Computed values

Sr3Zn4Sb4 in Immm; PBEsol (remark: without LO-TO splitting); highest-frequency Γ mode without LO–TO splitting: 152 1/cm
PbSnO2 in P4mm, 2D form, 1 layer; LDA; calculated Eg: 2.61 eV
copper gallium diselenide in P3m1, substitutional Sn impurity at the Ga site (SnGa), 1 in 9; PBE+D3(BJ); DOS near EF (about ±0.4 eV): 0.156 states/eV per atom
SiGeO4 in C222_1; SevenNet-0+D3(BJ) (machine-learned potential); E_form: -2.26 eV atom⁻¹
α-berlinite (aluminum phosphate); PBEsol (remark: doubtful: it includes the strain energy of another functional's geometry); E_form: -2.62 eV atom⁻¹; vs lab value: formation enthalpy = -1734 kJ/mol (hexagonal, 298.15 K)
CeOs4P12 in Im-3, As substituting for P, 1 in 24; PBE (remark: doubtful: it includes the strain energy of another functional's geometry); substitutional energy: 0.67 eV
Cu3Sn in P6_3/mmc; PBEsol; E_form: -0.04 eV atom⁻¹; vs lab value: Cu3Sn (phase not stated): formation enthalpy = -8 kcal/mol (298 K)
YHg(110) surface in Pm-3m, 10.4 Å film; r2SCAN; E_surf: 1.01 J/m2
SnGeSi2O8 in Pm; PBEsol; harmonic average of the effective mass of holes over crystal directions: 1.368 m₀; alloy formation enthalpy from the Pmn21 parent compounds GeSiO4 and SnSiO4: 14.87 meV atom⁻¹
MgZr2O5(001) surface in Cmcm, 10.4 Å film; PBEsol; average distance from each atom to its closest neighbor: 1.968 Å; distance between the top and bottom atomic planes of the slab: 9.324 Å; min. internuclear distance: 1.836 Å
Bi2Te3-type indium(III) telluride, 2D form, 3 layers; r2SCAN+D4; WF: 5.52 eV
Li2O in Fm-3m, (111) surface, 16.0 Å film; HSE06@PBE; electron affinity χ: 0.90 eV
ZrTaS2Se2 in Pm; rev-vdW-DF2; E_form: -1.24 eV atom⁻¹
WMo3S2Se6 in Cm; r2SCAN+D3(BJ); calculated largest eigenvalue gap in the neighborhood of the Fermi level: 0.943 eV; calculated occupied-unoccupied gap: 0.943 eV
TaTiSi2 in Cmmm; MACE-MPA-0 (machine-learned potential); cell volume per atom: 15.1 Å^3/atom
magnesium bromide, 2D form; r2SCAN+D3(BJ); electron affinity χ: 1.89 eV